## Y2AuZn (P4/mmm)
optB86b-vdW results
formation enthalpy: -0.65 eV per atom

## MnZn5 (Cmmm)
hybrid DFT (HSE06) results
net spin moment: 0.65 μB/atom